First-principles data

Compound; Space group; Theory; Remark; Magneto-crystalline anisotropy energy per atom (positive values indicate an easy axis) [meV per atom]; K_u [MJ/m³]
ZnPt2Fe; #123; SOGGA; doubtful; 0.077; 0.912
GaPt2Fe; #123; DFT-PBEsol; doubtful; 0.174; 2.001